Computed values

Q: What does LAK on r2SCAN geometries give for an O atom (bonded to 3 In and 1 Zn; to 3 In and 2 Zn without the defect; 3.17 Å from the defect) at interstitial H (charge -1; as a hydroxyl; nearest metals Zn at 2.2 Å, Zn at 2.3 Å, In at 2.5 Å, In at 2.6 Å and In at 2.7 Å) in melt-quenched amorphous InGaZnO4 (quench rate 270 K/ps) (remark: such values missed their lab check; a learned potential made the glass; metals trap two of the electrons, and in HSE06 such forms are almost never as stable as charge +1; includes a lasting rearrangement of the glass)?
A: The ¹⁷O C_Q is 1.84 MHz.